DFT results

CdI$_6$Pb$_2$ (P$\bar{3}$1m) / r²SCAN+D3(BJ) / E$_f$: -0.97 eV/atom
Ti6MoW3Al2 (I4mm) / r²SCAN / E$_f$: -0.18 eV/atom
YTi2Mn3 (P4/mmm) / PET-OMat-S (machine-learned potential) / E$_f$: -0.03 eV/atom
PS$_3$Sn (R$\bar{3}$) / rVV10 / E$_f$: -0.45 eV/atom